First-principles data

Ti3VO6 (R3)
functional: HSE06
remark: doubtful
magnetization M: 0.10 μB per atom

RuScCa<sub>2</sub>O<sub>6</sub> (Fm-3m, cubic)
functional: rMS-RPBEl
remark: not the ground state
magnetization M: 0.30 μB per atom

FeC<sub>2</sub>N<sub>2</sub>S<sub>2</sub> (C2/m, monoclinic), uniaxially strained by -0.75% along [100]
functional: HISS
remark: not the ground state
magnetization M: 0.57 μB per atom

FeInF<sub>6</sub> (P-1, triclinic), uniaxially strained by -1.5% along [11-20]
functional: LDA
magnetization M: 0.00 μB per atom